Crystal & Space group & System & Functional & Remark & Result & observed \\
\hline
gas-phase dissociative ionization e⁻ + nPrCHO → nPr⁺ (rearranged) + HCO + 2 e⁻ & - & parent molecule: butanal & ωB97M-V//ωB97X-D3(BJ) & - & thermochemical onset at 0 K 10.63 eV & - \\
clean Si(001)-(2×1) & - & reaction AsH2C(CH3)3(g) → AsHC(CH3)3* + H* (dissociative adsorption) at the two atoms of one dimer (bare Ge and bare Ge), 2.36 nm² supercell & HSE06-D3(BJ)//r2SCAN+rVV10 & not checked against measurements & ΔE_ads before reaction (negative if bound) -1.66 eV; energy of the product relative to the separated reactants -2.11 eV & - \\
step in which adsorbed AlH(CH3)2F and adsorbed TiF3 react to give adsorbed Ti(CH3)F3 and adsorbed AlH(CH3)F on Al-terminated Al3Ti(110) & - & - & optB88-vdW//rev-vdW-DF2 & the same calculation in rev-vdW-DF2 missed its lab check & activation barrier with respect to the separately adsorbed reactants 0.46 eV & - \\
Fe_W–H_ad defect pair in a free-standing trigonal-prismatic (2H) WSe2 monolayer & - & - & dielectric-dependent range-separated hybrid r2SCAN & the same atoms are lower as another defect; such values missed their lab check & trap level E_t − E_v (+1/0) 0.77 eV; trap depth E_c − E_t (+1/0) 1.81 eV; (+1/0) charge transition level relative to the vacuum level -5.00 eV; trap level E_t − E_v (0/−1) 1.48 eV; trap depth E_c − E_t (0/−1) 1.09 eV; (0/-1) charge transition level relative to the vacuum level -4.28 eV & - \\
non-crystalline Ga-Zn oxide of metal composition Ga:Zn = 2:1 & - & O atom (bonded to 2 Ga and 2 Zn at 1.89 to 2.20 Å), non-defective cell, melt-quench realization 2 & LAK on r2SCAN geometries & such values missed their lab check; a learned potential made the glass & ¹⁷O quadrupolar coupling constant C_Q 2.83 MHz & - \\
gas-phase dissociative electron attachment e⁻ + LaCl2(SMe) → LaCl2⁻ + SMe & - & - & CCSD(T)//ωB97X-D3(BJ) & not checked against measurements & thermochemical onset at 0 K 2.28 eV & - \\
Σ39 (111) twist grain boundary in fcc Ir & - & - & r2SCAN meta-GGA & - & largest interstitial void radius, measured to the nearest nucleus 1.99 Å & - \\
XeF2 adsorbate on a dried a-SiO2 slab with strained, exposed Si and 1.4 free OH groups/nm² & - & molecularly adsorbed at 0.69 per nm² & r2SCAN+rVV10 & one small patch, and a learned potential made the glass; the surface is metastable, as it has a lower form; at best metastable, as a reacted form is lower in r2SCAN+rVV10 & surface deformation energy 0.88 eV; adsorbate strain energy (distortion/interaction analysis) 0.32 eV; interaction energy of adsorbate and substrate frozen in their adsorbed geometries -2.13 eV; dispersion component of the adsorption energy from the nonlocal correlation functional -0.24 eV; change in zero-point vibrational energy on adsorption 0.04 eV; highest harmonic wavenumber of the adsorbate 582 1/cm & - \\
bare m-ZrO2(-111) with adsorbed SiCl4 & - & molecularly adsorbed at 0.75 per nm² & ωB97M-V//r2SCAN+rVV10 & not checked against measurements; at best metastable, as a reacted form is lower in r2SCAN+rVV10 & adsorption energy E_ads (negative = exothermic) -1.87 eV & - \\
Cu2O(100) with 5.6 bridging OH/nm² (model of native copper oxide) & - & reaction O-H* + MoCl5 → O-MoCl4* + HCl at a full inhibitor layer of aniline (bound by aniline + OH* → C6H6N* + H2O; 4.2 per nm²), surface cell area 1.43 nm² & optB88-vdW//r2SCAN+rVV10 & not checked against measurements; the adsorbed precursor is ionized, so this holds only at about one per cell & energy barrier with respect to the adsorbed state 2.38 eV & - \\
gas-phase reaction Sb(OH)3 → Sb(OH)2 + OH & - & - & CCSD(T)//PBE0-D3(BJ) & not checked against measurements & bond dissociation enthalpy at 298 K 377.6 kJ mol⁻¹ & - \\
the gas-phase silylation ZnCl2 + Si2H6 → Zn(SiH3)Cl + SiH3Cl & - & - & transition-state theory with Eckart tunneling on ωB97M-V//ωB97X-D3(BJ) & not checked against measurements & log₁₀ of the rate coefficient in cm³ molecule⁻¹ s⁻¹ at 100 °C in the high-pressure limit -29.9; log₁₀ of the rate coefficient in cm³ molecule⁻¹ s⁻¹ at 200 °C in the high-pressure limit -26.4; log₁₀ of the rate coefficient in cm³ molecule⁻¹ s⁻¹ at 300 °C in the high-pressure limit -24.0; log₁₀ of the rate coefficient in cm³ molecule⁻¹ s⁻¹ at 400 °C in the high-pressure limit -22.3 & - \\
4H-SiC(0001):OH (all top Si atoms singly terminated) & - & surface O atom (bonded to H, and to O of the adsorbate; accepting an H bond from O, donating an H bond to O; 0.9 Å above the adsorbate-free surface's top heavy atom) beside reacted atomic O (turned into HO2 (with OH from the slab, on Si)), adsorbed at an areal density of 1.02/nm² & r2SCAN on r2SCAN+rVV10 geometries & an idealized termination; other products may be lower; less sure, as electrons probably drifted into a level that the hole pulls down & Bader charge on O in the core-hole state, including the charge of the hole -0.62 e & - \\
Al2Ti & Cmmm & with the a axis shorter than b & PBEsol + defect scattering theory & not checked against measurements; it's magnetic in only some functionals & residual resistivity per at.% excess Ti in the dilute limit, with Ti_Al antisites at the 2b Al site 32.7 micro-ohm cm & - \\
wurtzite GaN co-doped with Mg (16.7% of cation sites) and Ti (16.7% of cation sites) & - & (0001) film, biaxial strain ε = -2%, one Ga32Mg8Ti8N48 quasirandom cell, no domain walls & r2SCAN+rVV10 & not checked against measurements & piezoelectric coefficient e33 0.74 C/m²; piezoelectric coefficient e31 -0.59 C/m²; piezoelectric coefficient e15 -0.35 C/m²; effective e31 of a clamped film -0.84 C/m² & - \\
amorphous In-Ga-Zn oxide (In:Ga:Zn = 1:1:2) & - & O atom (bonded to 2 Ga and 1 Zn; 3.70 Å from the defect) at an O vacancy holding one H (charge -1; as H on metal; the missing O was bonded to 1 In, 1 Ga and 2 Zn; nearest metals In at 1.7 Å, In at 2.1 Å, Zn at 2.2 Å, Ga at 2.7 Å and Zn at 3.2 Å) & r2SCAN meta-GGA & not checked against measurements; a learned potential made the glass; metals trap two of the electrons, and in HSE06 such forms are almost never as stable as charge +1; includes a lasting rearrangement of the glass; without the cell's charged background, about 0.2 eV higher per unit of positive charge; with the core hole its sign may differ & initial-state O 1s core-level binding energy shift relative to the O average in the defect-free film 0.06 eV; initial-state O 1s core-level binding energy shift relative to the same atom in the defect-free structure 0.03 eV & - \\
the gas-phase dissociation Sn(acac)⁻ → Sn + acac⁻ & - & acac: acetylacetonato & ωB97M-V//ωB97X-D3(BJ) & not checked against measurements; a ground state's spin is unsure; an atom's spin-orbit lowering may be too small & dissociation energy (T = 0 K) 1.24 eV & - \\
beta-Ga2O3 & C2/m & Ti on Ga's site next to interstitial O, in its lowest form at each charge & HSE06 hybrid DFT & the pair may not be bound; the supercell may bias an open shell's anisotropy; not checked against measurements & change in formation energy per unit tensile biaxial strain in the (001) plane for charge state +2 with the Fermi level at the valence band maximum -130 meV/%; ∂E_form/∂ε for [100] uniaxial loading with free lateral relaxation, tensile strain positive, charge +2, Fermi energy at the VBM -1 meV/% & - \\
GaAs & F-43m & P on As's site at the intrinsic stacking fault on (111), charge 0 & r2SCAN (VASP) & not checked against measurements; no larger than its uncertainty & change in the fault energy per 1% of sites (of the As sites, estimated for a dilute random solution) -0.1 mJ/m² & - \\
a-Si3N4 with 4.3 NH2/nm² and 4.3 NH/nm² & - & reaction N-H* + Ru(EtCp)2 → N-Ru(EtCp)* + EtCpH (Ru(EtCp)2 = bis(ethylcyclopentadienyl)ruthenium) at a full inhibitor layer of butanoic acid (bound by nPrCOOH + NH2* → C4H7O2* + NH3; 4.3 per nm²), less one molecule per cell,, surface cell area 1.16 nm² & optB88-vdW//r2SCAN+rVV10 & not checked against measurements; an unconfirmed saddle; its edge-sharing tetrahedra may be unusually reactive; one patch of a glass that a learned potential made; the slab has a lower form & transition-state energy relative to the separated reactants 2.90 eV; energy barrier with respect to the adsorbed state 3.91 eV; shift of the transition-state energy by the inhibitor, inhibited less uninhibited surface, each at its best site 1.60 eV & - \\
the reaction HCHO* → HCO* + H* on Al/Co-terminated CoAl(110) & - & - & rev-vdW-DF2 & - & stretched C-H bond length in the TS geometry (bond breaking) 1.54 Å; modulus of the imaginary harmonic frequency of the transition structure on a rigid slab 645 1/cm; transition-state net Bader charge of the adsorbate -1.10 e; ZPE correction to E_a,fwd -0.09 eV & - \\
amorphous In-Ga-Zn-O (In:Ga:Zn = 1:4:1) & - & O atom (bonded to 2 Ga and 1 Zn; to 1 In, 1 Ga and 2 Zn without the defect; 3.48 Å from the defect) at an O vacancy (charge +2; the missing O was bonded to 1 In and 2 Ga; nearest metals Ga at 2.6 Å, In at 2.7 Å, Ga at 3.1 Å, Ga at 3.3 Å and Zn at 3.4 Å) & r2SCAN meta-GGA & not checked against measurements; a learned potential made the glass; includes a lasting rearrangement of the glass; without the cell's charged background, about 0.2 eV higher per unit of positive charge; with the core hole its sign may differ & initial-state O 1s core-level binding energy shift relative to the O average in the defect-free film 0.18 eV; initial-state O 1s core-level binding energy shift relative to the same atom in the defect-free structure 0.09 eV & - \\
added cobalt atom in borosilicate glass with B:Si = 4:15 & - & charge state q = -1, lowest-energy site per supercell, averaged over supercells & r2SCAN meta-GGA & the glass is a bond-switching model & Bader charge of Co 0.42 e; total magnetic moment 2 Bohr magnetons & - \\
AlEt3 adsorbed on amorphous Al2O3 with 7.2 F per nm² & - & molecularly adsorbed at 0.90 per nm² & rev-vdW-DF2//r2SCAN+rVV10 & not checked against measurements; partly dissociated, with a bond stretched by over 18%; one small patch, and a learned potential made the glass; counts from the monomer, though the vapour can be largely dimers; the surface is metastable, as it has a lower form; a bond of the surface opens & adsorption energy E_ads (negative = exothermic) -1.57 eV & - \\
amorphous In-Ga-Zn-O (In:Ga:Zn = 5:1:3) & - & nearest metal to an H on metal at interstitial H (charge -1) & HSE06 ΔSCF on r2SCAN geometries & not checked against measurements; a learned potential made the glass; some sites include a lasting rearrangement of the glass; most sites probably have a lower form & 1σ width of the In 3d core-level shift (CLS) distribution for the 9 sites where that species is In 0.19 eV; 1σ width of the Zn 2p core-level shift (CLS) distribution for the 7 sites where that species is Zn 0.16 eV & - \\
gas-phase reaction Cu(thd)2 + H2 → CuH(thd) + Hthd & - & thd: 2,2,6,6-tetramethyl-3,5-heptanedionato & ωB97M(2)//PBE0-D3(BJ) & not checked against measurements & reaction enthalpy at 298 K 142.5 kJ mol⁻¹ & - \\
SiIOC(CH3)(CHC(CH3)(O))* → SiOC(CH3)(CHC(CH3)(O))* + I* on Ni/Si-terminated NiSi(111) & - & - & optB88-vdW//rev-vdW-DF2 & the same calculation in rev-vdW-DF2 missed its lab check & activation barrier relative to the adsorbed reactant 0.51 eV & - \\
gas-phase ligand-exchange reaction Si(CH3)4 + AlH3 → SiH(CH3)3 + AlH2(CH3) & - & - & ωB97X-D3(BJ) & - & entropy change of the reaction at 298 K and 1 bar 39.6 J/(mol K); ZPE contribution to the enthalpy of reaction 2.6 kJ mol⁻¹ & - \\
tetragonal TiPbO3 & - & carbon on the lead site (C_Pb) & HSE06 hybrid DFT & this charge state isn't settled & shortest C–O separation, defect charge +2 1.27 Å; C dopant offset from the lattice site at q = +2 1.53 Å; shortest C–O separation, defect charge -2 1.25 Å; C dopant offset from the lattice site at q = -2 2.47 Å & - \\
gas-phase reaction Mo(CO)5 + SiF(OH)(OSiH3)2 → MoH(OSiF(OSiH3)2)(CO)5 & - & second reactant: a molecular model of a silanol beside a fluoride; surface modeled: silica & r2SCAN-D4//ωB97X-D3(BJ) & not checked against measurements & activation enthalpy at 298 K relative to the separated reactants on the singlet surface 61.8 kJ mol⁻¹ & - \\
diamond cubic Si & Fd-3m & Pd on Si's site, in its lowest form at each charge & r2SCAN meta-GGA & one charge would lose its carrier to a band & trap level E_t − E_v (+2/+1) -0.05 eV; pressure coefficient of ε(+2/+1) − E_V -4 meV/GPa; shift per unit pressure of the (+2/+1) trap depth measured from the conduction band edge, E_C − E_T -13 meV/GPa & Si (Fd-3m): defect level above the valence band = 0.14 eV (single crystal, for Pd, double donor, substitutional) \\
B3 AlP & - & oxygen in an interstitial position (O_i), defect charge -2, carrier-phonon scattering not included & PBEsol (partly with r2SCAN force constants) + T-matrix and Boltzmann transport & the same calculation in r2SCAN missed its lab check on dopants that give free carriers; the defect's scattering is probably a little low & defect concentration n_d that lowers κ_L by 10% at 300 K 8.7e+18 per cm³; defect concentration n_d that lowers κ_L by 50% at 300 K 1.1e+20 per cm³ & - \\